cubic AgHgH₃ [Pm3̄m] by GGA-PBEsol => formation enthalpy 0.63 eV atom⁻¹
hexagonal HfMoS₄ [P6̄m2] by DFT-LDA (remark: doubtful: it includes the strain energy of another functional's geometry) => formation enthalpy -1.22 eV atom⁻¹
tetragonal AgCuSn [I4mm] by GGA-PBE => formation enthalpy 0.09 eV atom⁻¹
tetragonal MgSn₃O₄ [P4mm] by r2SCAN+rVV10 => formation enthalpy -1.68 eV atom⁻¹
Cs3YV2O8 [P-3m1] by PBE+U => formation enthalpy -2.72 eV atom⁻¹
tetragonal Li₂VTe₂ [P4̄m2] by GGA-PBE => formation enthalpy -0.55 eV atom⁻¹
monoclinic SrHfTa₂O₈ [Cm] by GGA-PBE (remark: doubtful: it includes the strain energy of another functional's geometry) => formation enthalpy -3.11 eV atom⁻¹
NbW [I41/amd] by AM05 (remark: doubtful: it includes the strain energy of another functional's geometry) => formation enthalpy -0.04 eV atom⁻¹
tetragonal Ca₂FeNbO₆ [P4/mmm] by r2SCAN meta-GGA (remark: doubtful: it includes the strain energy of another functional's geometry) => formation enthalpy -2.76 eV atom⁻¹
Ca3LaTa3O12 [R3m] by AM05 => formation enthalpy -3.13 eV atom⁻¹
orthorhombic CdHg₂S₃ [Imm2] by MACE-MPA-0 (machine-learned potential) => formation enthalpy -0.30 eV atom⁻¹
hexagonal Co₆GeSi₂ [P6̄2m] by GGA-PBE => formation enthalpy -0.23 eV atom⁻¹